| Formula | System | Method | Remark | Result |
|---|---|---|---|---|
| dissociative (e,2e) ionization of gas-phase HfCl<sub>3</sub>(NH<sub>3</sub>) to NH<sub>3</sub>⁺ and neutral HfCl<sub>3</sub> | - | B2GP-PLYP-D3(BJ)//ωB97X-D3(BJ) | not checked against measurements | thermochemical threshold E<sub>th</sub>(0 K) 11.07 eV |
| non-crystalline In–Ga–Zn oxide with [In]:[Ga]:[Zn] = 4:2:3 | O atom (bonded to 3 In and 1 Zn at 1.94 to 2.28 Å), quenched structure 4, no defects | HSE06 on r²SCAN geometries | such values missed their lab check; a learned potential made the glass | ¹⁷O C_Q 1.85 MHz |
| Pca2₁ Hf<sub>0.5</sub>Zr<sub>0.5</sub>O<sub>2</sub> with 6.25% La on cation sites, compensated by vacancies on 1.56% of O sites | (001) growth plane, +3% biaxial strain, disorder represented by a single quasi-random Hf<sub>15</sub>Zr<sub>15</sub>La<sub>2</sub>O<sub>63</sub> supercell | DFT-PBEsol | not checked against measurements | ⟨ε^S⟩, static relative permittivity 30.2; static dielectric constant normal to the film at fixed strain 31.5; ⟨ε<sub>∞</sub>⟩ 5.25; static k value along the long a-axis at fixed strain 23.6; static dielectric constant along b at fixed strain 35.4; static dielectric constant parallel to the polarization axis c at constant strain 31.5 |
| Al(CH<sub>3</sub>)I* → Al(CH<sub>3</sub>)* + I* on Al/Sc-terminated Al<sub>3</sub>Sc(111) | - | RPBE//rev-vdW-DF2 | this method puts whole depositions too far uphill | Δ<sub>r</sub>E for separately adsorbed species -0.10 eV |
| acid ionization [Si(C<sub>2</sub>O<sub>4</sub>)<sub>2</sub>(H<sub>2</sub>O)<sub>2</sub>](aq) ⇌ H⁺(aq) + [Si(C<sub>2</sub>O<sub>4</sub>)<sub>2</sub>(OH)(H<sub>2</sub>O)]⁻(aq) | ligand, in any protonation state: oxalate | DLPNO-CCSD(T)/CBS//B3LYP-D4 plus ωB97M-V/SMD solvation with no outer waters and a literature proton hydration energy | the same calculation in ωB97M-V/SMD missed its lab check; the method's mean absolute error on like measurements is 4.4 log units | pKa (25 °C) -8.0 |
| Sc-doped wurtzite GaN with Sc on 20.8% of cation sites | stress-free, single Ga<sub>38</sub>Sc<sub>10</sub>N<sub>48</sub> special quasirandom structure, lowest-barrier path found without constraints for polarization reversal in 48 formula units | r²SCAN+rVV10 | - | V<sub>TS</sub> per cation 24.30 Å3; c/a ratio at the transition state 1.615; calculated energy gap (at the transition state) 2.45 eV |
| the first transition state in the aqueous cleavage of the Si-H bond of Si(OH)3-H by water | 3 further explicit waters, in pure water, associative path; at this point: Si-O forms and 2 H transfers | B3LYP-D4/C-PCM | - | r(Si–H_leaving) 1.488 angstrom; magnitude of the imaginary frequency ν‡ 674 cm⁻¹; forming Si–O bond distance 1.827 angstrom; bond angle between the attacking and departing groups 89 ° |
| TiCl<sub>4</sub> on hydroxylated monoclinic HfO<sub>2</sub>(-111) with 2.3 terminal and 2.3 bridging OH per nm² | adsorbed as the whole molecule, 0.76 per square nanometre | ωB97M-V//r²SCAN+rVV10 | not checked against measurements; a bond of the surface opens | adsorption energy, defined as E(adsorbate/surface) − E(surface) − E(free adsorbate) -2.60 eV |
| amorphous Ga-Zn oxide (Ga:Zn = 1:5) | O atom (neighbours Zn at 1.83 Å (which has 3 O), Zn at 2.00 Å (4 O), Zn at 2.01 Å (4 O), Zn at 2.18 Å (4 O); 2.49 Å from the defect) at an O vacancy (charge +1; the missing O was bonded to 4 Zn; nearest metals Zn at 2.0 Å, Zn at 2.0 Å, Zn at 2.1 Å, Zn at 2.2 Å and Zn at 2.8 Å) | DFT-r2SCAN | not checked against measurements; a learned potential made the glass; it may ionize in a larger cell; this form is never the stable one in HSE06 | A<sub>iso</sub>(¹⁷O) -47.1 MHz; oxygen-17 principal hyperfine parameter A of smallest magnitude -41.7 MHz; intermediate-magnitude principal value of the ¹⁷O hyperfine tensor -41.8 MHz; principal value of A(¹⁷O) with the largest magnitude -57.7 MHz |
| SiO2 on Si(001) | O atom (bonded to 2 Si at 1.62 to 1.65 Å with an angle of 137°; 2.0 Å from the defect's centre; 1.9 Å into the amorphous SiO2 from the interface) at a Si dangling bond (backed by three O) with added F (charge 0; 2.9 Å into the amorphous SiO2 from the interface) in a stack | HSE06 ΔSCF | atoms' shifts narrowly missed their lab check; one small model of the interface | O 1s core-level shift (CLS) referenced to the same atom in the defect-free cell 0.40 eV |
| 4-atom ruthenium cluster on the bare (110) surface of rutile TiO<sub>2</sub> | lowest-energy flat-lying configuration | r²SCAN+rVV10 | depends on the slab's thickness | shortest Ru-Ru distance in the cluster 2.28 angstrom; nearest-neighbor distance to a surface O atom 2.14 angstrom; net Bader charge of the cluster 0.98 e; Hirshfeld-partitioned net spin moment on the supported cluster 0.0 μB; adhesion energy of the cluster to the support, without cluster relaxation energy (positive = attractive) 5.84 eV |
| clean RuAl(110) | C atom (bonded to 3 H and N, and to Ru of the surface; one of 2 alike) of intact adsorbed Sn(NMe2)4, adsorbed at a surface density of 1.00 × 10¹⁴ per cm² | r²SCAN ΔSCF on r²SCAN+rVV10 geometries | not checked against measurements; partly dissociated, with a bond stretched by over 18%; at best metastable, as a reacted form is lower | ΔBE(C 1s) relative to C bound to 3 H and N in TDMASn vapor after adding the pre-adsorption work function φ -1.01 eV; carbon 1s binding-energy shift due to initial-state effects, relative to C bonded to 3 H and N in an isolated TDMASn molecule, aligned to vacuum by adding the adsorbate-free slab's work function 1.75 eV; final-state (screening) part of the C 1s shift (relative to C bonded to 3 H and N in gaseous Sn(NMe2)4, after adding the adsorbate-free surface's work function) -2.76 eV |